DFT results

formula, space group, functional, bulk elastic modulus [GPa]
monoclinic AlCa2O5Ti, Cc, r2SCAN+U, 132
triclinic AlMnO3, P-1, r2SCAN+U, 211
monoclinic O12TaTi5, C2/m, r2SCAN+U, 232
tetragonal FeIn2O4, I4_1/amd, r2SCAN+U, 154